Calculated properties

At the r2SCAN meta-GGA level, W self-diffusion along the Σ13 (510)[001] symmetric tilt grain boundary in bcc W (remark: this method missed its lab check) shows a formation energy of a W vacancy, E_f^vac of 1.72 eV and a formation energy of the W self-interstitial atom (SIA) of 1.96 eV.